DFT results

Al2 Cu3 Nb1 in P63/mmc, No. 194 by AM05 -> calculated band gap Eg 0.00 eV
In1 O6 Sc3 in R3, No. 146 by GW (G₀W₀@r²SCAN) -> calculated band gap Eg 5.77 eV
Br6 Ga1 Sc1 in Fm-3m, No. 225 by TASK -> calculated band gap Eg 1.40 eV
Ge7 Si1 in Cm, No. 8, +1.5% uniaxial strain along [100] by DFT-LDA (remark: doubtful: the gap is so narrow that the bands may be crossed or inverted) -> calculated band gap Eg 0.07 eV